Crystal	Symmetry	Case	Method	Remark	Result
SiH2Cl2 adsorbed on Si-terminated CoSi2(111) precovered with 9.0 Cl per nm²	-	1.12 nm² cell	RPBE//rev-vdW-DF2	the same calculation in rev-vdW-DF2 missed its lab check on clean surfaces; the surface itself rearranges; may include a further rebuilding of the surface	adsorption energy (negative if bound) 0.14 eV; change in adsorption energy from the clean surface (positive if weaker) -0.04 eV
monoclinic HfO2(010) between W(110) electrodes with 5.6 more O per nm²	-	O atom (bonded to 3 W at 2.01 to 2.19 Å; 3.2 Å from the defect's centre; 1.1 Å outside the electrode's outer plane) at La on Hf's site (2.7 Å into the monoclinic HfO2(010) from the electrode's outer plane) in a stack	LAK ΔSCF on r2SCAN geometries	atoms' shifts narrowly missed their lab check; one small model of the interface; includes a wider rearrangement of the stack; atoms move off their sites; the shift's zero is unsure by a few tenths of an eV	core-level O 1s binding-energy shift (relative to the mean line 3 to 5.5 Å from the metal in the monoclinic HfO2(010) without the defect) -0.54 eV
amorphous Ga-Zn-O with Ga:Zn = 1:2	-	O atom (bonded to 4 Zn; 3.39 Å from the defect) at an O vacancy (charge 0; the missing O was bonded to 1 Ga and 2 Zn; nearest metals Zn at 1.6 Å, Zn at 1.6 Å, Ga at 1.6 Å, Zn at 3.3 Å and Zn at 3.4 Å)	LAK on r2SCAN geometries	such values missed their lab check; a learned potential made the glass	quadrupole coupling C_Q of ¹⁷O 1.53 MHz
cubic trimolybdenum silicide	#223	P hopping between interstitial positions, in 1 bar PH3 + 1 bar H2, dilute limit assumed, compound phases excluded	RPBE + harmonic transition-state theory on rescaled r2SCAN geometries and vibrations	not checked against measurements	log10 of the permeability in atoms/(m s) (100 °C) -47.4; log10 of the permeability in atoms/(m s) (400 °C) -16.1; log10 of the permeability in atoms/(m s) (800 °C) -1.5